Computed values

At the DFT-PBE level, a neutral P-site vacancy (site 5 of 6) in In3Ga2AlP6 (P3m1) (36-atom supercell, elemental reference states) (remark: doubtful: it includes the strain energy of another functional's geometry) shows a formation energy of 1.95 eV.
According to DFT (r2SCAN), a neutral Al antisite on the Sc site in LuInScAlO6 (R3) (40-atom supercell, elemental reference states) (remark: doubtful) has a formation energy of 2.07 eV.
At the TPSS level, a neutral Se-site vacancy (next to 3 W) in WMoSe4 (P-6m2) (24-atom supercell, elemental reference states) (remark: doubtful: it includes the strain energy of another functional's geometry) shows a formation energy of 3.11 eV.
According to DFT (LDA), a neutral Hf vacancy in HfZrS2Te2 (P3m1) (24-atom cell, from the pure elements) (remark: doubtful: it includes the strain energy of another functional's geometry) has a formation energy of 4.76 eV.
According to r2SCAN+D4, a neutral Ga interstitial in In2Ga5AlN8 (Pm) (32-atom cell, from the pure elements) (remark: doubtful: it includes the strain energy of another functional's geometry) has a formation energy of 6.04 eV.
According to DFT-PBEsol, a neutral Hf-site vacancy in Hf2N2O (I4/mmm) (25-atom supercell, elemental reference states) has a formation energy of 14.05 eV.
According to RPBE, a neutral Ti-site vacancy (site 2 of 5) in Ti4Si3Ge (P2/m) (32-atom supercell, elemental reference states) (remark: doubtful: it includes the strain energy of another functional's geometry) has a formation energy of 1.24 eV.
According to MACE-MPA-0 (machine-learned potential), a neutral Zr-site vacancy (site 3 of 3) in Zr6CN5 (P-3m1) (36-atom supercell, elemental reference states) has a formation energy of 2.96 eV.